{"compound": "tetragonal Ca₃Y", "space_group": "P4/nmm, #129", "system": "neutral yttrium vacancy, 32-atom cell", "method": "r2SCAN", "average nearest-neighbor outward relaxation at the defect site [angstrom]": -0.119, "maximum host-atom displacement Δr_max [angstrom]": 0.254}
{"compound": "Rb3OI", "space_group": "P63/mmc", "system": "neutral O vacancy, 30-atom cell", "method": "r2SCAN", "average nearest-neighbor outward relaxation at the defect site [angstrom]": 0.307, "maximum host-atom displacement Δr_max [angstrom]": 0.322}
{"compound": "triclinic Hf₂VS₃Se₃", "space_group": "P1, #1", "system": "neutral selenium vacancy (site 2 of 3), 36-atom cell", "method": "rVV10", "average nearest-neighbor outward relaxation at the defect site [angstrom]": 0.374, "maximum host-atom displacement Δr_max [angstrom]": 0.416}
{"compound": "monoclinic Cd₂ZnS₂Te", "space_group": "Cm, #8", "system": "neutral tellurium vacancy, 36-atom cell", "method": "r2SCAN", "average nearest-neighbor outward relaxation at the defect site [angstrom]": -0.134, "maximum host-atom displacement Δr_max [angstrom]": 0.760}
{"compound": "rhombohedral NiCr₂TiO₆", "space_group": "R3, #146", "system": "neutral oxygen vacancy (site 2 of 2), 40-atom cell", "method": "r2SCAN", "remark": "doubtful: the run may have ended in a false, metastable or unconverged electronic or spin state", "average nearest-neighbor outward relaxation at the defect site [angstrom]": 0.027, "maximum host-atom displacement Δr_max [angstrom]": 0.111}
{"compound": "tetragonal VCuGa₂", "space_group": "P4/mmm, #123", "system": "neutral copper vacancy, 32-atom cell", "method": "r2SCAN", "average nearest-neighbor outward relaxation at the defect site [angstrom]": -0.022, "maximum host-atom displacement Δr_max [angstrom]": 0.045}
{"compound": "LaRhIn", "space_group": "P31m", "system": "neutral In vacancy, 27-atom cell", "method": "r2SCAN", "average nearest-neighbor outward relaxation at the defect site [angstrom]": 0.035, "maximum host-atom displacement Δr_max [angstrom]": 0.266}
{"compound": "cubic AuInCr₄S₈", "space_group": "F4̄3m, #216", "system": "neutral gold-on-chromium antisite defect, 28-atom cell", "method": "r2SCAN", "average nearest-neighbor outward relaxation at the defect site [angstrom]": 0.117, "maximum host-atom displacement Δr_max [angstrom]": 0.172}